AlₓGa₁₋ₓSb (x = 0.3125)–In₀.₄₃₇₅Ga₀.₅₆₂₅As₀.₇₅Sb₀.₂₅ heterointerface, coherently strained to (001)-oriented InAs
functional: HSE06 + SOC
valence band offset of Al₀.₃₁₂₅Ga₀.₆₈₇₅Sb with respect to In₀.₄₃₇₅Ga₀.₅₆₂₅As₀.₇₅Sb₀.₂₅: 0.178 eV
calculated band gap Eg of In₀.₄₃₇₅Ga₀.₅₆₂₅As₀.₇₅Sb₀.₂₅: 0.181 eV

AlₓGa₁₋ₓN (x = 0.4375)–InₓAl₁₋ₓN (x = 0.1875) heterointerface, coherently strained to (0001)-oriented GaN
functional: HSE06 + SOC
remark: this method failed a lab check: barrier for holes
valence band offset of Al₀.₄₃₇₅Ga₀.₅₆₂₅N with respect to In₀.₁₈₇₅Al₀.₈₁₂₅N: 0.121 eV

LaLuO3/KNbO3 on SrZr0.75Hf0.25O3(001)
functional: a dielectric-dependent hybrid + SOC
remark: the hole barrier from the first layer into the second missed its lab check
valence band offset of LaLuO₃ with respect to KNbO₃: -0.202 eV

GaN–InₓGa₁₋ₓN (x = 0.1875) heterointerface, coherently strained to (101̄0)-oriented ZnO
functional: HSE06 + SOC
remark: this method failed a lab check: barrier for holes
valence band offset of GaN with respect to In₀.₁₈₇₅Ga₀.₈₁₂₅N: -0.056 eV

In0.1875Al0.8125N/Al0.9375Ga0.0625N on GaN(0001)
functional: HSE06 + SOC
remark: this method failed a lab check: barrier for holes
valence band offset of In₀.₁₈₇₅Al₀.₈₁₂₅N with respect to Al₀.₉₃₇₅Ga₀.₀₆₂₅N: 0.067 eV

GaN–In₀.₁₂₅Al₀.₁₈₇₅Ga₀.₆₈₇₅N heterointerface, coherently strained to (101̄0)-oriented GaN
functional: HSE06 + SOC
remark: this method failed a lab check: barrier for holes
valence band offset of GaN with respect to In₀.₁₂₅Al₀.₁₈₇₅Ga₀.₆₈₇₅N: 0.027 eV

AlₓGa₁₋ₓN (x = 0.5)–InₓAl₁₋ₓN (x = 0.25) heterointerface, coherently strained to (0001)-oriented GaN
functional: HSE06 + SOC
remark: this method failed a lab check: barrier for holes
valence band offset of Al₀.₅Ga₀.₅N with respect to In₀.₂₅Al₀.₇₅N: -0.016 eV

InₓGa₁₋ₓSb (x = 0.4375)–InₓGa₁₋ₓAs (x = 0.875) heterointerface, coherently strained to (110)-oriented GaSb
functional: HSE06 + SOC
valence band offset of In₀.₄₃₇₅Ga₀.₅₆₂₅Sb with respect to In₀.₈₇₅Ga₀.₁₂₅As: 0.733 eV
calculated band gap Eg of In₀.₄₃₇₅Ga₀.₅₆₂₅Sb: 0.360 eV

Si₁₋ₓSnₓ (x = 0.09375)–Si₁₋ₓGeₓ (x = 0.625) heterointerface, coherently strained to (001)-oriented Si
functional: HSE06 + SOC
remark: the electron barrier from the first layer into the second missed its lab check
valence band offset of Si₀.₉₀₆₂₅Sn₀.₀₉₃₇₅ with respect to Si₀.₃₇₅Ge₀.₆₂₅: -0.327 eV

KTaO3/YIn0.75Lu0.25O3 on YIn0.75Lu0.25O3(001)
functional: a dielectric-dependent hybrid + SOC
valence band offset of KTaO₃ with respect to YIn₀.₇₅Lu₀.₂₅O₃: 0.035 eV

GaSb/In0.4375Ga0.5625As0.125Sb0.875 on GaSb(110)
functional: HSE06 + SOC
valence band offset of GaSb with respect to In₀.₄₃₇₅Ga₀.₅₆₂₅As₀.₁₂₅Sb₀.₈₇₅: -0.076 eV
calculated band gap Eg of In₀.₄₃₇₅Ga₀.₅₆₂₅As₀.₁₂₅Sb₀.₈₇₅: 0.306 eV

InₓAl₁₋ₓN (x = 0.1875)–In₀.₀₆₂₅Al₀.₆₈₇₅Ga₀.₂₅N heterointerface, coherently strained to (101̄0)-oriented GaN
functional: HSE06 + SOC
remark: this method failed a lab check: barrier for holes
valence band offset of In₀.₁₈₇₅Al₀.₈₁₂₅N with respect to In₀.₀₆₂₅Al₀.₆₈₇₅Ga₀.₂₅N: -0.016 eV